Computed values

(11-20)-oriented Mg2CdHgTe4 surface in P3m1, trigonal, 4.6 Å thick layer by DFT-HSE06 => theoretical smallest direct gap 3.002 eV
Pb2Ti3O8 in C2/m by optPBE-vdW => theoretical smallest direct gap 2.047 eV
ScInAl2N4 in C2/m, (010) surface, 6.1 Å film by HISS => theoretical smallest direct gap 2.022 eV
RhAsTe, (001)-cut slab, ~12 Å thick, outermost As replaced by P by WC (remark: doubtful: the gap is so narrow that the bands may be crossed or inverted) => theoretical smallest direct gap 0.143 eV